First-principles data

a-SiO2 with a surface OH coverage of 4.1 per nm², bis(ethylcyclopentadienyl)ruthenium adsorbed on a full inhibitor layer of trimethoxy(phenyl)silane (bound by SiPh(OMe)3 + H* → SiC8H11O2* + CH4O; 2.1 per nm²), less one molecule per cell,, 1.45 nm² cell
functional: ωB97M-V//r2SCAN+rVV10
remark: not checked against measurements; one patch of a glass that a learned potential made; the reference layer relaxed to a lower form; the slab has a lower form
molecular ΔE_ads (negative for binding): -1.10 eV